Calculated properties

Task: estimate the HSE06@PBE result for the (0001) facet of rh-In₂O₃ (9.8 Å slab).
Answer: electron affinity 4.98 eV
Measurements on In2O3 (Ia-3) find an electron affinity of 4.45 eV.

Q: What does DFT (PBE) give for B₂FeV (space group Amm2, No. 38)?
A: The lattice constant a is 2.941 Å, the lattice constant b is 3.005 Å and the lattice constant c is 7.801 Å.

Q: What does PBE+D3(BJ) give for the (100) facet of As₂Ga₂InP (space group I4̄m2, No. 119) (6.1 Å slab) (remark: doubtful: it includes the strain energy of another functional's geometry)?
A: The surface energy is 0.86 J/m2.

Task: estimate the r2SCAN meta-GGA result for the (001) surface of CdSb (space group Pbca) (8.7 Å film).
Answer: surface energy 0.32 J/m2

Q: What does DFT (PBEsol) give for Cu2Sb-type AlGeMn (space group P4/nmm, No. 129)?
A: The lattice constant a is 3.860 Å and the lattice constant c is 5.831 Å.
Measurements on it find a = 3.914, c = 5.933 Å (Cu2Sb type).

Q: What does DFT (PBE) give for Ni₅Pd (space group C2/m, No. 12)?
A: The volume is 11.7 Å³/atom.

Q: What does PBEsol+D3 give for AgAuK₄Sb₂ (space group C2/m, No. 12)?
A: The mean electron mass is 0.33 m_e.

Task: estimate the r²SCAN+D3(BJ) result for a neutral P vacancy in BrPPt (space group P3m1, No. 156) (pure-element reservoirs, 27-atom supercell).
Answer: defect formation energy 2.36 eV

Q: What does PBE+D3(BJ) give for a free-standing 2D crystal of Al₂H₈Mg (space group P3̄m1, No. 164) (layer count 2)?
A: The electron affinity is 3.20 eV.

Task: estimate the DFT (PBEsol) result for the (010) facet of GeMoSi₃W (space group Amm2, No. 38) (9.1 Å slab).
Answer: surface energy 2.32 J/m2

Task: estimate the PBE+D3(BJ) result for a free-standing 2D crystal of PtSeTe (space group P3m1, No. 156) (layer count 3) (remark: doubtful).
Answer: work function 5.18 eV

Q: What does PET-OMat-S (machine-learned potential) give for Ga5PAs4 (space group R3m) (remark: without LO-TO splitting)?
A: The top optical phonon is 343 cm-1.

Task: estimate the DFT (PBEsol) result for a neutral Nb vacancy (site 2 of 2) in N₅Nb₃Ta₂ (space group P6̄m2, No. 187) (pure-element reservoirs, 40-atom supercell).
Answer: defect formation energy 4.00 eV

Q: What does DFT (PBEsol) give for γ′-AlCo₃ (remark: doubtful)?
A: The energy of formation is -0.16 eV/atom.

Q: What does DFT (PBEsol) give for O₈Ti₃V (space group C222, No. 21)?
A: The largest spin moment on one atom is 0.839 μB.

Task: estimate the PET-MAD-S 1.6 (machine-learned potential) result for the (112̄0) facet of hexagonal Si₂W (7.6 Å slab).
Answer: surface energy 2.18 J/m2

Task: estimate the DFT (PBE) result for a (110)-oriented slab of NiPt (thickness ≈ 12 Å, indexed as {100} in the underlying cubic cell, Si substituted for the outermost Pt).
Answer: work function 4.53 eV

Q: What does DFT (PBEsol) give for a neutral Pb-on-Sn antisite in Pb2SnTiO6 (space group P4mm) (40-atom cell)?
A: The calculated widest gap near the Fermi level is 1.834 eV and the calculated gap between filled and empty levels is 1.834 eV.

Task: estimate the PBEsol+D3 result for a free-standing 2D crystal of Br₆GeZn (space group R3, No. 146) (layer count 2).
Answer: cleavage energy 0.28 J/m2

Task: estimate the DFT (PBE) result for a neutral Al vacancy in AlCu₂GaS₄ (space group I4̄, No. 82) (calculated in a cell of 32 atoms).
Answer: mean outward shift of the defect site's first shell of neighbours -0.046 Å and largest shift of a host atom 0.161 Å

Task: estimate the PBE+rVV10L result for a free-standing 2D crystal of O₃PbSe (space group P2₁/m, No. 11) (layer count 3).
Answer: calculated smallest direct gap 2.872 eV
Experiment gives bulk O3PbSe (P21/m) a band gap of 3.17 eV.

Q: What does optB86b-vdW give for the (11-20) surface of CoCu (space group P-6m2) (6.2 Å film)?
A: The net moment is 0.84 μB/atom.

Task: estimate the DFT (PBE) result for the (11-20) surface of Cu2GaAlO4 (space group P-3m1) (4.4 Å film).
Answer: surface energy 1.12 J/m2

Q: What does DFT (PBEsol) give for Mn on the Bi site in a sheet of BiSbTe₃ (1/4 substitution)?
A: The substitution energy is 0.81 eV.

Q: What does SevenNet-0 (machine-learned potential) give for Li₃SnZn (space group R3m, No. 160) (remark: without LO-TO splitting)?
A: The top optical phonon is 312 cm-1.

Task: estimate the PET-MAD-S 1.6 (machine-learned potential) result for NbAs2 (space group C2/m).
Answer: energy of formation -0.61 eV/atom

Task: estimate the DFT (PBEsol) result for Cu on the Cd site (next to 1 S and 3 Se) in Cd₂HgS₂Se (space group P3m1, No. 156) (1/8 substitution).
Answer: substitution energy 1.18 eV

Q: What does PET-OMAD-S (machine-learned potential) give for GeSi₂Sn (space group P4/mmm, No. 123)?
A: The volume is 19.6 Å³/atom.

Task: estimate the r2SCAN meta-GGA result for the (101̄0) facet of wurtzite AlP (space group P6₃mc, No. 186) (16.7 Å slab) (remark: doubtful: it includes the strain energy of another functional's geometry).
Answer: surface energy 0.92 J/m2

Task: estimate the PET-OMat-S (machine-learned potential) result for the (112̄0) facet of LiNiSSe (space group P3m1, No. 156) (6.9 Å slab).
Answer: surface energy 0.56 J/m2

Task: estimate the DFT (PBEsol) result for HfTi3O8 (space group Pm).
Answer: calculated widest gap near the Fermi level 2.922 eV and calculated gap between filled and empty levels 2.922 eV

Task: estimate the PET-MAD-S 1.6+D3(BJ) (machine-learned potential) result for the (112̄0) facet of Al₃GaN₄ (space group P3m1, No. 156) (6.3 Å slab).
Answer: surface energy 2.56 J/m2